Benchmark for DySBr (Pmmn)

### Density
| source | value | notes |
|---|---|---|
| r2SCAN+rVV10 | 5.26 g/cm³ | calculated |
| rVV10 | 5.195 g/cm³ | calculated |
| r2SCAN+D4 | 5.14 g/cm³ | calculated |
| expt. | 5.24 g/cm³ | FeOCl type, X-ray density |